Computed values

crystal & symmetry & case & theory & result \\
\hline
rhombohedral indium gallium oxide (In3GaO6) & R-3, No. 148 & - & DFT-r2SCAN & largest principal value of the r2SCAN BTE lattice thermal conductivity tensor at room temperature 12.47 W/(m K) \\
monoclinic C10N2SeF6 & P21, No. 4 & - & r2SCAN+rVV10 & calculated E_g^dir 2.19 eV \\
CaCuAl4 & Cmcm & (041) surface & r2SCAN+rVV10 & surface energy 1.18 J/m^2 \\
rhombohedral cesium lanthanum selenide (CsLaSe2) & R-3m, No. 166 & - & DFT-r2SCAN & K_0 34 GPa \\